We ran HISS on an As vacancy with added 2 F near the interface of Al2O3 on As-terminated GaAs(001) (0.7 Å into the GaAs from interface 1, the upper As-terminated (001) face of GaAs against Al2O3) (remark: one site in one model; shallow levels aren't counted; includes a wider rearrangement of the stack; the defect moves or rebonds away from this site) and found that its q(EF = E_VBM), GaAs is 1 e and its q(EF = E_CBM), GaAs is -1 e.